DFT results

r2SCAN+SOC run on Ca6Sn2Ge [P-62m] finished: r2SCAN band gap with spin-orbit coupling = 0.00 eV
r2SCAN+SOC run on tetragonal PbNa4S4 [P-421c] finished: r2SCAN band gap with spin-orbit coupling = 1.79 eV
r2SCAN+SOC run on orthorhombic C4H4CuN3O3 [Pnma] finished: r2SCAN band gap with spin-orbit coupling = 1.06 eV
r2SCAN+SOC run on triclinic (NH4)2Zn2P6O18·8H2O [P-1] finished: r2SCAN band gap with spin-orbit coupling = 5.65 eV
r2SCAN+SOC run on MgZnS2 [Cm] finished: r2SCAN band gap with spin-orbit coupling = 3.23 eV
r2SCAN+SOC run on triclinic C16H28N2O16S2 [P-1] finished: r2SCAN band gap with spin-orbit coupling = 3.23 eV
r2SCAN+SOC run on CsBiGeTe3 [P21/m] finished: r2SCAN band gap with spin-orbit coupling = 0.61 eV
r2SCAN+SOC run on tetragonal InCsCl4 [I41/a] finished: r2SCAN band gap with spin-orbit coupling = 4.42 eV
r2SCAN+SOC run on monoclinic Mg2AsH [P21/m] finished: r2SCAN band gap with spin-orbit coupling = 2.22 eV
r2SCAN+SOC run on AgBO2 [I-42d] finished: r2SCAN band gap with spin-orbit coupling = 1.66 eV
r2SCAN+SOC run on orthorhombic AlTlSiO4 [Pnma] finished: r2SCAN band gap with spin-orbit coupling = 3.73 eV
r2SCAN+SOC run on triclinic C16H17ClO [P-1] finished: r2SCAN band gap with spin-orbit coupling = 3.30 eV
r2SCAN+SOC run on monoclinic CeSrRb2Te4 [P2/m] finished: r2SCAN band gap with spin-orbit coupling = 0.40 eV
r2SCAN+SOC run on triclinic C12H18Cu4I4N4 [P-1] finished: r2SCAN band gap with spin-orbit coupling = 2.80 eV
r2SCAN+SOC run on rhombohedral LuSr2SbO6 [R-3] finished: r2SCAN band gap with spin-orbit coupling = 4.25 eV
r2SCAN+SOC run on orthorhombic Ba2OS [Cmc21] finished: r2SCAN band gap with spin-orbit coupling = 2.52 eV
r2SCAN+SOC run on tetragonal Li4TeS [P4/mmm] finished: r2SCAN band gap with spin-orbit coupling = 2.55 eV
r2SCAN+SOC run on monoclinic magnesium sulfite [P21/c] finished: r2SCAN band gap with spin-orbit coupling = 5.61 eV
r2SCAN+SOC run on NaTlInCl3 [P21/m] finished: r2SCAN band gap with spin-orbit coupling = 0.93 eV
r2SCAN+SOC run on triclinic C16H15ClN4O2 [P-1] finished: r2SCAN band gap with spin-orbit coupling = 2.14 eV
r2SCAN+SOC run on ferruccite (NaBF4) [Cmcm] finished: r2SCAN band gap with spin-orbit coupling = 9.11 eV
r2SCAN+SOC run on CsCu2H3 [Cmcm] finished: r2SCAN band gap with spin-orbit coupling = 1.81 eV
r2SCAN+SOC run on monoclinic LaSr2LiTe4 [P2/m] finished: r2SCAN band gap with spin-orbit coupling = 1.11 eV
r2SCAN+SOC run on trigonal AgCoK2H6 [P-3m1] finished: r2SCAN band gap with spin-orbit coupling = 2.12 eV